Calculated properties

optB86b-vdW run on Sb2SSeTe, tin substitutional on antimony (site 4 of 6) in a sheet, site fraction 1/18 (remark: doubtful: it includes the strain energy of another functional's geometry) finished: substitution energy = 0.34 eV
vdW-DF2 run on monoclinic ordered TiSi1.5Ge0.5 (space group C2, monoclinic) finished: density of states within about 0.4 eV of the Fermi level = 0.374 states/eV per atom